Calculated properties

Within r2SCAN meta-GGA, tetragonal CuGaAlO4 [P4_122, No. 91] (at T = 600 K) is found to have a median mean free path of heat carriers of 48 nm, a median phonon group velocity (heat-carrying modes) of 4.3 km s⁻¹ and a median lifetime of heat-carrying phonons of 9.4 ps. Within r2SCAN meta-GGA, tetragonal CuCd2InS4 [I-42m, No. 121] (at T = 300 K) is found to have a frequency at 50% cumulative lattice thermal conductivity of 33 cm-1 and a frequency at 90% cumulative lattice thermal conductivity of 67 cm-1. Within r2SCAN meta-GGA, cubic CrSbTe [P2_13, No. 198] is found to have an average Cr vibrational frequency ωav of 202 cm-1, an average Sb vibrational frequency ωav of 119 cm-1 and an average Te vibrational frequency ωav of 117 cm-1. Within HSE06 hybrid DFT, rhombohedral Zn3ScAlO6 [R3m, No. 160] is found to have an ion-clamped dielectric constant of 3.54, an optical refractive index of 1.88, a birefringence Δn of 0.028, a reflectivity below the band gap of 0.094 and an electronic polarizability αe of 13.4 Å³ per formula unit. Within r2SCAN meta-GGA, NiNb3Se6 [P6322] is found to have a heat of formation of -0.93 eV per atom. Within r2SCAN+SOC, 2H β-gallium(II) selenide is found to have a Seebeck coefficient S of the undoped material at 900 K of -138 μV/K. monoclinic Ba2YAlO5 [P2_1/c, No. 14] (at T = 300 K) was studied in r2SCAN meta-GGA, where its κL,a equals 1.9 W/(m·K), its κL along b equals 2.1 W/(m·K) and its lattice thermal conductivity κl in the c direction equals 1.7 W/(m·K). SrAlRuO6 [P312] (at 300 K) was studied in r2SCAN meta-GGA, where its 50% thermal conductivity accumulation frequency at 100 nm grain size equals 67 cm-1 and its 90% thermal conductivity accumulation frequency at 100 nm grain size equals 233 cm-1. Conduction electrons in triclinic K2CaV2O7 [P-1, No. 2] was studied in HSE06+SOC (remark: The electrons are so heavy that they may hop rather than move in bands, which the calculation assumes), where its thermoelectric power (TEP) at room temperature with doping of 1e+18 per cubic centimetre equals -749 μV/K, its thermoelectric power (TEP) at room temperature with doping of 1e+19 per cubic centimetre equals -551 μV/K, its thermoelectric power (TEP) at room temperature with doping of 1e+20 per cubic centimetre equals -352 μV/K and its thermoelectric power (TEP) at room temperature with doping of 1e+21 per cubic centimetre equals -151 μV/K. Conduction electrons in alpha-silver gallium oxide was studied in r2SCAN+SOC (remark: The undoped crystal's own electrons and holes change the coefficient by 10 μV/K or more up to 10¹⁸ per cm³ at 900 K, and the second set's often at heavier doping and lower temperature too. Those values hang on the gap, and on giving electrons and holes the same relaxation time. r2SCAN usually makes a gap too narrow. HSE06 gives these bands a gap of 2.01 eV), where its thermoelectric power (TEP) at 600 K with doping of 1e+18 per cubic centimetre equals -458 μV/K, its thermoelectric power (TEP) at 600 K with doping of 1e+19 per cubic centimetre equals -265 μV/K and its thermoelectric power (TEP) at 600 K with doping of 1e+20 per cubic centimetre equals -102 μV/K. Conduction electrons in cubic tribarium tungstate (Ba3WO6) [Fm-3m, No. 225] was studied in r2SCAN+SOC, where its thermoelectric power (TEP) at 900 K with doping of 1e+18 per cubic centimetre equals -711 μV/K, its thermoelectric power (TEP) at 900 K with doping of 1e+19 per cubic centimetre equals -513 μV/K, its thermoelectric power (TEP) at 900 K with doping of 1e+20 per cubic centimetre equals -317 μV/K and its thermoelectric power (TEP) at 900 K with doping of 1e+21 per cubic centimetre equals -138 μV/K. ZrFeIrAl [F-43m] was studied in r2SCAN meta-GGA (remark: signs depend on the cell's orientation), where its piezoelectric polarisation per unit strain, e14 equals -0.47 C m⁻². orthorhombic GaBF4 [Pnma, No. 62] was studied in r2SCAN meta-GGA, where its F rms displacement from equilibrium along a, ⟨u_a²⟩^(1/2), at 298 K equals 0.244 Å, its √⟨u_b²⟩ of F at 298 K equals 0.222 Å and its rms thermal displacement of F atoms parallel to c at 298 K equals 0.233 Å. tetragonal SnGe3 [P-4m2, No. 115] (at T = 300 K) was studied in r2SCAN meta-GGA (remark: metallic, and in good metals electrons carry most of the heat; the lattice part leaves out scattering by electrons, so may be too high), where its lattice thermal conductivity equals 31 W/(m·K), its isotope-pure lattice thermal conductivity (LTC) equals 34 W/(m·K), its lattice thermal conductivity κL for 100 nm grains equals 11 W/(m·K), its lattice heat diffusivity equals 20 mm²/s, its isochoric heat capacity Cv equals 1.51 MJ/(m³ K) and its Cv-weighted anharmonic phonon linewidth as % of frequency equals 0.52. Within r2SCAN+SOC, holes in tetragonal TlSe [I4/mcm] (remark: The undoped crystal's own electrons and holes change the coefficient by 10 μV/K or more up to 10¹⁸ per cm³ at 300 K, up to 10¹⁹ at 600 K and up to 10²⁰ at 900 K, and the second set's often at heavier doping and lower temperature too. Those values, of which some even have their sign reversed, hang on the gap, and on giving electrons and holes the same relaxation time. r2SCAN usually makes a gap too narrow. HSE06 gives these bands a gap of 0.44 eV) is found to have a maximum power factor divided by relaxation time at room temperature of 3.0 ×10¹⁰ W/(m K² s), a maximum power factor divided by relaxation time at 600 K of 7.2 ×10¹⁰ W/(m K² s) and a maximum power factor divided by relaxation time at 900 K of 11 ×10¹⁰ W/(m K² s). Conduction electrons in monoclinic Ba2Ca3Bi4 [P2_1/c, No. 14] was studied in r2SCAN+SOC (remark: The undoped crystal's own electrons and holes change the coefficient by 10 μV/K or more up to 10¹⁸ per cm³ at 300 K, up to 10²⁰ at 600 K and up to 10²⁰ at 900 K, and the second set's often at heavier doping and lower temperature too. Those values, of which some even have their sign reversed, hang on the gap, and on giving electrons and holes the same relaxation time. r2SCAN usually makes a gap too narrow. HSE06 gives these bands a gap of 0.31 eV), where its thermoelectric power (TEP) at 900 K with doping of 1e+18 per cubic centimetre equals 110 μV/K, its thermoelectric power (TEP) at 900 K with doping of 1e+19 per cubic centimetre equals 100 μV/K, its thermoelectric power (TEP) at 900 K with doping of 1e+20 per cubic centimetre equals -25 μV/K and its thermoelectric power (TEP) at 900 K with doping of 1e+21 per cubic centimetre equals -144 μV/K. BaCu2Se2 [Pnma] was studied in r2SCAN meta-GGA, where its Δa/a0 in percent at a ΔV/V0 of 1% equals 0.44, its percent change in lattice parameter b per 1% change in volume equals 0.30 and its percent change in lattice parameter c per 1% change in volume equals 0.26. Hole carriers in tetragonal Ba2YO3F [P4/nmm, No. 129] was studied in HSE06+SOC, where its maximum power factor divided by relaxation time at room temperature equals 19 ×10¹⁰ W/(m K² s), its maximum power factor divided by relaxation time at 600 K equals 40 ×10¹⁰ W/(m K² s) and its maximum power factor divided by relaxation time at 900 K equals 44 ×10¹⁰ W/(m K² s). trigonal Ca3Al3SbSi2O14 [P321, No. 150] was studied in r2SCAN meta-GGA, where its conduction-band Fröhlich electron–phonon coupling constant equals 3.36, its conduction-band polaron binding energy equals 183 meV, its electron polaron effective mass equals 1.1 m_e, its valence-band Fröhlich constant equals 10.7 and its ⟨ħω_LO⟩ equals 52 meV. orthorhombic La3ScO6 [Cmc2_1, No. 36] was studied in r2SCAN meta-GGA, where its ion-clamped dielectric constant equals 4.11, its ionic dielectric constant equals 13.7, its optical refractive index equals 2.03, its birefringence Δn equals 0.021, its reflectivity below the band gap equals 0.115 and its electronic polarizability αe equals 19.8 Å³ per formula unit. kurgantaite SrCaB5O9Cl·H2O was studied in HSE06 hybrid DFT, where its ion-clamped dielectric constant equals 2.70, its optical refractive index equals 1.64, its birefringence Δn equals 0.031, its reflectivity below the band gap equals 0.059 and its electronic polarizability αe equals 18.0 Å³ per formula unit. monoclinic Ba2FeScO5 [P2_1/m, No. 11] was studied in r2SCAN+U, where its Sc rms displacement from equilibrium along a, ⟨u_a²⟩^(1/2), at 298 K equals 0.073 Å, its √⟨u_b²⟩ of Sc at 298 K equals 0.061 Å, its rms thermal displacement of Sc atoms parallel to c at 298 K equals 0.071 Å, its O rms displacement from equilibrium along a, ⟨u_a²⟩^(1/2), at 298 K equals 0.101 Å, its √⟨u_b²⟩ of O at 298 K equals 0.102 Å and its rms thermal displacement of O atoms parallel to c at 298 K equals 0.098 Å. Within HSE06+SOC, conduction electrons in cubic Ba2ZrGeO6 [Fm-3m, No. 225] is found to have a thermoelectric power (TEP) at 900 K with doping of 1e+18 per cubic centimetre of -742 μV/K, a thermoelectric power (TEP) at 900 K with doping of 1e+19 per cubic centimetre of -544 μV/K, a thermoelectric power (TEP) at 900 K with doping of 1e+20 per cubic centimetre of -349 μV/K and a thermoelectric power (TEP) at 900 K with doping of 1e+21 per cubic centimetre of -174 μV/K. orthorhombic CdBeTe2 [Pmc2_1, No. 26] (at T = 300 K) was studied in r2SCAN+rVV10, where its κL,a equals 8.4 W/(m·K), its κL along b equals 6.2 W/(m·K) and its lattice thermal conductivity κl in the c direction equals 6.3 W/(m·K).